{"compound": "CaZrP", "space_group": "P4/nmm", "method": "PBEsol", "incompressibility [GPa]": 77}
{"compound": "Ga3Al4N7", "space_group": "R-3m", "method": "PET-OMat-S (machine-learned potential)", "incompressibility [GPa]": 226}
{"compound": "Cs₂TlAs", "space_group": "P2₁/m", "method": "PET-OMat-S (machine-learned potential)", "incompressibility [GPa]": 9}
{"compound": "Sc₄SbTeSeS", "space_group": "P2/m", "method": "r2SCAN", "incompressibility [GPa]": 80}